Simulation summary

monoclinic CuGaPt₄ in C2/m, (100) slab, 16.5 Å thick film by DFT-r2SCAN -> calculated E_gap 0.0 eV
monoclinic CdO₃Zn₂ in Cc, (010) slab, 15.1 Å thick film by DFT-HSE06 -> calculated direct gap E_g,dir 1.942 eV
monoclinic BiBr₅Sr₄ in C2/m, (100) slab, 9.2 Å thick film by DFT-HSE06 -> surface energy σ 0.1 J m-2
Zn5Se2Te3 in Imm2, (100) surface, 8.3 Å film by DFT-HSE06 -> calculated E_gap 2.7 eV
Au2AgSn4 in R-3m, (10-11) surface, 11.6 Å film by DFT (LDA) (remark: doubtful: it includes the strain energy of another functional's geometry) -> surface energy σ 0.7 J m-2
cubic F₆Fr₃Ir in Fm-3m, neutral native Ir interstitial (Irᵢ), 30 atoms/cell by r²SCAN+D3(BJ) -> calculated width of the largest electronic gap close to E_F 0.980 eV, calculated energy of the lowest unoccupied state relative to the highest occupied state 0.666 eV
orthorhombic Ag₁₀LaSr in Pmmm, neutral native La interstitial (Laᵢ), 24 atoms/cell by WC -> mean density of states in a window of roughly ±0.4 eV centred on E_F 0.551 states/eV per atom
MgHg2ZnS4 in P3m1 by DFT-r2SCAN -> lattice constant a 4.041 Å, unit-cell parameter c 13.30 Å
V9Mo2 in C2/m, (110) surface, 11.9 Å film by rev-vdW-DF2 -> vacuum work function 4.4 eV
monoclinic Mo₂O₉Zn₃ in P2₁/m, Hg on the Zn site (HgZn) (site 3 of 3), 1-in-6 replacement by rVV10 -> calculated width of the largest electronic gap close to E_F 2.624 eV, calculated energy of the lowest unoccupied state relative to the highest occupied state 2.624 eV
CdHg3Se4 in Pmn21 by SevenNet-0+D3(BJ) (machine-learned potential) -> heat of formation -0.3 eV per atom
orthorhombic CW₂, Si on the C site (SiC), 1-in-8 replacement by MS2 (remark: doubtful: it includes the strain energy of another functional's geometry) -> substitutional energy 3.7 eV
hexagonal Ag₇Pd₂ in P-62m, In on the Ag site (InAg) (13-fold site), 1-in-21 replacement by DFT-PBEsol -> mean density of states in a window of roughly ±0.4 eV centred on E_F 0.328 states/eV per atom
tetragonal Fe₃MnNi₃Pt in P4mm, (110) slab, 3.7 Å thick film by DFT-r2SCAN (remark: doubtful) -> degree of spin polarisation around E_F -59.16 %
hexagonal Sc₅Sn₃ in P6₃/mcm, Ge on the Sn site (GeSn), dopant: Ge, 8.33% by DFT-r2SCAN -> mean density of states in a window of roughly ±0.4 eV centred on E_F 0.660 states/eV per atom
cubic Al₄CdMnO₈ in F-43m by DD-r²SCANH -> net magnetic moment μ 0.4 μB per atom
MoS₃SeW, neutral vacancy on the S sublattice (VS) (site 3 of 3) in a sheet, 36 atoms/cell by r²SCAN+SOC (remark: doubtful) -> E_vac − E_CBM 4.7 eV
orthorhombic Ag₃PSe₄ in Pmn2₁, (100) slab, 11.8 Å thick film by DFT-r2SCAN -> average nearest-neighbor distance 2.363 Å, slab thickness between the outermost nuclei 11.65 Å, separation of the closest pair of atoms 2.184 Å
Au5Sn in R32, Ir substituting for Au (next to 10 Au and 2 Sn), 1 in 20 by vdW-DF-cx (remark: doubtful) -> mean density of states in a window of roughly ±0.4 eV centred on E_F 0.350 states/eV per atom
rhombohedral FeLiO₆Ti₂ in R3, Na on the Li site (NaLi), 1-in-4 replacement by r²SCAN+rVV10 (remark: not the ground state) -> net spin magnetisation per cell 20 Bohr magnetons, maximum local spin moment 4.022 Bohr magnetons
BaPdZnSb2 in P4/nmm by DFT-PBEsol -> heat of formation -0.7 eV per atom
tetragonal RhW in P4/mmm, (101) slab, 6.7 Å thick film by DFT-r2SCAN -> mean density of states in a window of roughly ±0.2 eV centred on E_F 0.850 states/eV per atom
trigonal Ag₅Bi₂O₆ in P-31m, Mn on the Ag site (MnAg) (3-fold site), 1-in-15 replacement by MS1 -> mean density of states in a window of roughly ±0.4 eV centred on E_F 0.088 states/eV per atom, degree of spin polarisation around E_F -13.26 %, net spin magnetisation per cell 2.998 Bohr magnetons, maximum local spin moment 2.660 Bohr magnetons
cubic AuY₂Zn in Fm-3m by DFT-r2SCAN -> lattice constant a 7.153 Å, ρ 7.990 g/cm³, average nearest-neighbor distance 3.097 Å, separation of the closest pair of atoms 3.097 Å